{"compound": "Sc2Mn2CoAl", "space_group": "#12", "method": "AM05", "remark": "doubtful: it includes the strain energy of another functional's geometry", "formation enthalpy [eV per atom]": -0.3}